Computed values

Task: estimate the LAK ΔSCF on r²SCAN geometries result for a Ga atom (neighbours O at 1.90, 1.91, 1.92, 1.98, 2.18 and 2.28 Å; nearest metal In at 2.93 Å; 2.86 Å from the defect) at interstitial H (charge +1; as a hydroxyl; nearest metals Ga at 2.4 Å, Ga at 2.5 Å, In at 2.7 Å, Ga at 2.9 Å and Ga at 3.0 Å) in amorphous InGaZnO_x (In/Ga/Zn molar ratio 2/3/1) (remark: not checked against measurements; a learned potential made the glass; without the cell's charged background, about 0.2 eV higher per unit of positive charge).
Answer: core-level Ga 2p binding-energy shift (relative to its element's mean in the defect-free film) 0.30 eV

Q: What does HSE06 ΔSCF on r²SCAN+rVV10 geometries give for a Cl atom (bonded to Hf; accepting an H bond from O; one of 2 alike) of intact adsorbed HfCl4 on OH-terminated α-Al2O3(0001) with terminal and bridging OH densities of 5.1 and 5.1 nm⁻², respectively (adsorption density 0.73 nm⁻²) (remark: not checked against measurements; a bond of the surface opens)?
A: The core-level Cl 2p3/2 binding-energy shift (relative to Cl bonded to Hf in gaseous HfCl4) is -1.26 eV.

Q: What does r²SCAN-D4/SMD//B3LYP-D4 give for Sc–N bond cleavage in Sc(OH)F(H2O)-NHSc(OH)2(H2O) (a cluster model of ScN) by HF2⁻ in aqueous solution (3 additional explicit H₂O, etchant at 1 mol L⁻¹, path starting with binding of the new group at the metal center) (remark: this method missed its lab check; includes the metal's uptake of water; the metal may hold too few waters; forms with a further bridge, which can be much lower, were left out)?
A: The Gibbs energy of the product complex relative to the separated reactants (25 °C) is -211.3 kJ/mol.

Task: estimate the rev-vdW-DF2 result for the cyclic adsorbate cyclo[C(CH2CH)CHCHCHCH] on an Ir(100) slab.
Answer: net Bader charge on the adsorbate -0.32 e, work function change on adsorption (one adsorbate per 1.19 nm²) -1.10 eV and highest harmonic wavenumber of the adsorbate 3061 cm-1

Task: estimate the PBEsol at r²SCAN's lattice result for a complex of a hydrogen interstitial and a boron substitutional on carbon (H_i–B_C) in zincblende SiC (3C polytype, charge 0, C2v symmetry, local vibrational mode: the 3rd highest of 3, in a phonon gap) (remark: its lab check passed, but had no case like this).
Answer: harmonic wavenumber 710 cm-1

Task: estimate the hybrid DFT (HSE06) result for a complex of a vacant oxygen site and a magnesium substitutional on silicon (VO–MgSi) in α-quartz SiO2 (space group P3221, no. 154) (spin-polarized, total moment 0 μB at charge state +2 and 1 μB at charge state +1, not the lowest-energy structure but a metastable one at charge state +1) (remark: it has rearranged away from the named sites; an unsure charge correction).
Answer: transition level above valence band (+2/+1) 1.82 eV and transition level below conduction band (+2/+1) 6.00 eV

Task: estimate the RPBE//rev-vdW-DF2 result for Co(CH2CHCH2)(CO)3(ads) → Co(CH2CHCH)(CO)3(ads) + H(ads) on Si-terminated CoSi2(111) at an H precoverage of 8.1 nm⁻² (slab area 1.49 × 10⁻¹⁴ cm² per cell) (remark: the layer has a lower arrangement that the search missed; the barrier may be far too high, as the path may not begin at the reactant's lowest pose; any barrier to entering the layer is left out).
Answer: energy of the transition state relative to the gas-phase reactant 1.17 eV

Task: estimate the DFT (r2SCAN) result for an In atom (with a share of the trapped electrons; neighbours O at 2.06, 2.09, 2.11 and 2.25 Å; nearest metal In at 2.85 Å; 6.52 Å from the defect) at interstitial H (charge -1; as a hydroxyl; nearest metals In at 2.5 Å, In at 2.5 Å, In at 2.6 Å, In at 2.8 Å and In at 3.2 Å) in amorphous indium gallium oxide with an atomic In:Ga ratio of 3:1 (remark: such values missed their lab check, which had only other elements; a learned potential made the glass; metals trap two of the electrons, and in HSE06 such forms are almost never as stable as charge +1; includes a lasting rearrangement of the glass).
Answer: quadrupole coupling C_Q of ¹¹⁵In -255 MHz and field-gradient asymmetry η 0.43

Task: estimate the DFT (r2SCAN) result for an O atom (bonded to 3 Ga; 2.69 Å from the defect) at an O vacancy holding one H (charge -1; as H on metal; the missing O was bonded to 2 Ga and 1 Zn; nearest metals Ga at 1.4 Å, Ga at 2.1 Å, Zn at 2.6 Å, Ga at 2.9 Å and Ga at 3.1 Å) in amorphous InGaZnO_x (In/Ga/Zn molar ratio 1/2/1) (remark: such values missed their lab check; a learned potential made the glass; it may ionize in a larger cell; metals trap two of the electrons, and in HSE06 such forms are almost never as stable as charge +1).
Answer: quadrupole coupling C_Q of ¹⁷O 6.22 MHz and field-gradient asymmetry η 0.21

Task: estimate the rev-vdW-DF2 result for N2 adsorbed on CH3-precovered Ru(0001) with 5.9 CH3 per nm² (slab area 1.02 × 10⁻¹⁴ cm² per cell).
Answer: net Bader charge on the adsorbate -0.34 e, work function change on adsorption 0.41 eV and highest harmonic wavenumber of the adsorbate 2058 cm-1

Q: What does harmonic transition-state theory on RPBE//rev-vdW-DF2 give for AlH2(N(CH3)3)(a) → AlH(N(CH3)3)(a) + H(a) on Ni2Al3 (10-11) with Al termination?
A: The log10 of the forward rate constant in s⁻¹ (200 °C) is 10.4, the log10 of the forward rate constant in s⁻¹ (300 °C) is 10.9, the log10 of the forward rate constant in s⁻¹ (400 °C) is 11.3 and the log10 of the backward rate constant in s⁻¹ (300 °C, per site at unit coverages) is 7.9.

Q: What does r²SCAN molecular dynamics give for one impact of a neutral 35 eV Ar atom on monolayer of WSe2 (incident along the normal, on a line that passes 0.51 Å from Se at the top and 1.48 Å from W 1.7 Å below the top, slab at 0 K) (remark: not checked against measurements; a longer run might end differently; one trajectory, not a mean)?
A: The number of the slab's bonds left broken (between the atoms that remain, after relaxing) is 0.00 and the number of new bonds in the slab (between the atoms that remain, after relaxing) is 0.00.

Task: estimate the DFT (r2SCAN) result for an iron interstitial (Fe_i) in HfO2 (hafnium oxide) (space group Pca21, no. 29).
Answer: distance from the Fe atom to its nearest neighbour, O (charge +5) 1.81 Å, distance from the Fe atom to its nearest neighbour, O (charge +4) 1.82 Å, distance from the Fe atom to its nearest neighbour, O (charge +3) 1.85 Å, distance from the Fe atom to its nearest neighbour, O (charge +2) 1.91 Å, distance from the Fe atom to its nearest neighbour, O (charge +1) 1.91 Å and distance from the Fe atom to its nearest neighbour, O (charge -1) 1.93 Å

Q: What does TASK on r²SCAN geometries give for AlSb (F-43m) with Se on 6.25% of the Sb sites (1.1×10²¹ cm⁻³) (periodic array of neutral dopants, at the undoped r2SCAN+rVV10 lattice, no spin-orbit coupling) (remark: not checked against measurements)?
A: The shift on doping of the lowest level into which the conduction band edge splits is -0.186 eV, the spectral weight of the lowest level into which the conduction band edge splits is 63 %, the shift on doping of the second-lowest level into which the conduction band edge splits is 0.066 eV and the spectral weight of the second-lowest level into which the conduction band edge splits is 31 %.

Q: What does r²SCAN on HSE06 geometries give for a complex of a strontium substitutional on lanthanum and a fluorine substitutional on oxygen (SrLa–FO) in A-La2O3 (charge +1, spin 1/2, on the O site with 6 La at a mean 2.73 Å, about C1 symmetry, nucleus: La with 7 O at 2.31 to 2.83 Å, 2.83 Å from the atom with the most spin) (remark: a lower, rearranged state exists; the isotropic part lacks core polarization)?
A: The isotropic ¹³⁹La hyperfine coupling a is -19.7 MHz and the axial ¹³⁹La hyperfine coupling b (A∥ = a + 2b) is 3.79 MHz.

Task: estimate the r²SCAN-D4//ωB97X-D3(BJ) result for the product complex for the gas-phase protonolysis reaction Hf(CH3O)3I + HI → Hf(CH3O)2I2 + CH3OH (2S+1 = 1) (remark: not checked against measurements).
Answer: enthalpy at 298 K relative to the separated reactants -80.8 kJ/mol